| Crystal | Symmetry | Case | Theory | Remark | Result | lab value |
|---|---|---|---|---|---|---|
| Mn3(BO3)2 (manganese orthoborate) | Pnnm, no. 58 | - | r2SCAN+U | - | computed direct gap Eg^dir 3.24 eV | - |
| ordered Mg0.8Cd0.2Se | R3m, no. 160 | - | r2SCAN+rVV10 | - | density 3.79 g/cm3; formation energy with respect to competing phases 21 meV/atom; cohesion energy 3.51 eV/atom | - |
| Sm3AuO6 | P-1, no. 2 | - | r2SCANh | without LO-TO splitting | highest optical phonon frequency at Γ 655 cm⁻¹ | - |
| monoclinic HfO2 | P21/c | gap: HSE06, wavelength: 589, thickness: 500 | r2SCAN with independent particles and HSE06's gap | - | difference in optical absorption threshold between polarizations 0.61 eV; linear absorption coefficient at a wavelength of 589 nm 0.00 per μm; theoretical maximum solar cell efficiency for a film 500 nm thick 0.0 %; high-frequency dielectric constant ε∞ in the independent-particle approximation 4.26; Abbe's number 48.9 | HfO2 (phase not stated): electronic permittivity = 4 (refractive index squared) |
| Y5InTe4 | I4/m, no. 87 | - | r2SCAN+rVV10 | - | modulus of rigidity 35 GPa; modulus of elasticity 89 GPa | - |
| PbGd2Se4 | P2/m, no. 10 | - | HSE06 | - | computed direct gap Eg^dir 2.27 eV; computed band gap in the presence of spin-orbit coupling 2.00 eV | - |
| Cu2ZnSiSe2S2 | P1 | temperature: 300 | derived from AMSET without the carriers' screening of phonons (r2SCAN's bands fitted to HSE06's, with spin-orbit coupling), and from the phonons' Boltzmann equation (r2SCAN) | - | peak p-type ZT at 600 K with the lattice thermal conductivity scaled from 300 K 0.299 | - |
| NiInW2O8 | P1, no. 1 | - | r2SCAN+U | - | computed bandgap 1.2 eV | - |
| Y3PbC | Pm-3m, no. 221 | - | r2SCAN | - | computed bandgap 0.0 eV | - |
| rock-salt ScSe | Fm-3m | - | PBEsol | - | heat of formation -1.7 eV/atom | - |
| Cd4BeTe5 | I-4, no. 82 | temperature: 300, grain: 20, mass of: Be, mass: 112.4 | Boltzmann equation in r2SCAN, with Be's mass set to 112.4 | - | orientation-averaged phonon thermal conductivity at 300 K from the Boltzmann transport equation using r²SCAN and a modified mass for one element 4.28 W m-1 K-1; r2SCAN Boltzmann-transport lattice thermal conductivity κl along the best-conducting direction at 300 K after mass substitution on one element 4.39 W m-1 K-1; r2SCAN BTE phonon thermal conductivity κph in the direction of poorest heat conduction at 300 K, with one element assigned a different mass 4.05 W m-1 K-1; ratio of κph along the most conductive direction to that along the least conductive at 300 K with one element assigned a different mass (Boltzmann transport, r²SCAN meta-GGA) 1.08; orientationally averaged lattice thermal conductivity κl at 300 K with monoisotopic elements and mass substitution on one species (Peierls–Boltzmann equation, r2SCAN) 4.32 W m-1 K-1; mean fractional linewidth ⟨Γ/ω⟩ at T = 300 K from the phonon BTE (r2SCAN, one element assigned a different mass) 1.80 % | - |
| CaMo2O4 | Fd-3m, no. 227 | - | r2SCAN+U+rVV10 | - | computed direct gap Eg^dir 3.13 eV; computed band gap in the presence of spin-orbit coupling 2.95 eV | - |
| zinc-blende cadmium sulphide | F-43m, no. 216 | - | derived from AMSET without the carriers' screening of phonons (r2SCAN's bands fitted to HSE06's, with spin-orbit coupling), and from the phonons' Boltzmann equation (r2SCAN) | - | ZT at optimal n-type doping (T = 300 K, calculated κL) 0.0042 | - |
| gamma-magnesium orthogermanate | - | - | DD-RSH-CAM with spin-orbit coupling | - | computed DD-RSH-CAM minimum direct gap minus fundamental gap 0.00 eV | - |
| anti-CdI2-type tantalum hemicarbide | - | - | r2SCAN | - | plasma energy ħω_p (r2SCAN) 3.85 eV; r2SCAN resistivity of a square wire of width 8 nm at 300 K 38.4 uOhm cm; Ziman resistivity ρe-ph at T = 77 K (r²SCAN) 1.83 uOhm cm; electron transport lifetime τtr at 300 K (Drude model, r2SCAN) 23.8 fs; temperature coefficient of the phonon-limited resistivity at 300 K in r2SCAN 0.408 % per K; resistivity ratio of the least conductive to the most conductive direction at the r2SCAN level 1.26 | - |
| VB2O4 | C2/c | temperature: 300 | HSE06 | - | τ_4ph⁻¹/τ_tot⁻¹ for heat-carrying phonons at T = 300 K (HSE06, Boltzmann equation) 2.3 %; phonon mean free path at 50% cumulative lattice thermal conductivity at 300 K (BTE, HSE06) 82.4 nm | - |
| Mg3NiO4 | R-3m | - | r2SCAN | - | modulus of rigidity 126 GPa; modulus of elasticity 307 GPa | - |
| TlCr2Te4 | R-3m, no. 166 | - | PBEsol | - | maximum current spin polarization in any direction (electron–phonon scattering only) 0.00 %; magnitude of the mean phonon-limited current spin polarization 0.00 %; electrical resistivity due to phonon scattering at 300 K along the least resistive direction 66.16 uOhm cm | - |
| YCuS2 | Pnma, no. 62 | - | r2SCAN | - | magnetization M 0.0 Bohr magnetons per atom | - |
| SbTe2Se6 | C2/m, no. 12 | - | vdW-DF-cx | - | mean atomic volume 27 Å³ per atom | - |
| TiV(PO4)2 | C2/m, no. 12 | - | r2SCAN+U | - | heat of formation -2.7 eV/atom | - |
| Ag2MgSiSe4 | I-4, no. 82 | - | HSE06 | - | computed direct gap Eg^dir 2.28 eV | - |
| FeO | C2/c | - | r2SCAN+U | - | magnetization M 0.0 Bohr magnetons per atom | - |
| Sc3Sb2Te | Immm, no. 71 | - | Ziman's formula (on r2SCAN's electron-phonon coupling, with PBEsol's spin-orbit correction) | - | (1/ρ)(dρ/dT) of the phonon-limited resistivity at 300 K in r2SCAN with any SOC correction 0.367 % per K | - |